DFT results

| Compound | Space group | System | Method | Remark | Result |
|---|---|---|---|---|---|
| SeSiZr₃ | Cmcm | +2.4% biaxial (001) strain at constant perpendicular cell length | MACE-MPA-0 (machine-learned potential) | - | frequency of the lowest Γ-point optical mode (negative values denote imaginary frequencies) 60.01 cm⁻¹ |
| Pb₆S₃Se₂Te | P3m1 | - | DFT-HSE06 | - | ΔE_f -0.4 eV atom⁻¹ |
| AlBN₂ | P4̄m2 | [100], [001] shear strain component = +0.75% | DFT-r2SCAN | - | average nearest-neighbor distance 1.691 angstrom; min. B–1NN distance 1.642 angstrom; longest center-to-vertex distance in the B coordination polyhedron 1.656 angstrom |
| Li2HgSiS2Se2 | C2 | - | rev-vdW-DF2 | - | computed band gap 1.3 eV |
| Mo₅Ta | Cmmm | +2% (001) biaxial strain | DFT-r2SCAN | doubtful | strain-induced change in total energy 16.38 meV per atom |
| CGaV₂ | R3m | - | DFT-PBEsol | - | ΔE_f -0.6 eV atom⁻¹ |
| La₂NiSn | R3m | - | RPA@r²SCAN | - | ΔE_f -0.4 eV atom⁻¹ |
| AgCl₂Cu | P4̄m2 | - | GFN1-xTB (tight binding) | doubtful: it relaxed to a cell whose proportions differ from the given one's by over 8% | atomic volume 24 Å³ per atom |
| PtTe5 | Cmmm | at 4.5 GPa | rVV10 | - | atomic volume 28 Å³ per atom |
| TiCrN | P4/nmm | - | PBEsol+DMFT | - | computed band gap 0.0 eV |
| Ag₂LiS₄Sb | I4̄ | - | PET-OMat-S (machine-learned potential) | - | atomic volume 24 Å³ per atom |
| CsRbS | P4₂/mmc | - | DFT-HSE06 | - | computed direct gap E_g,dir 2.821 eV |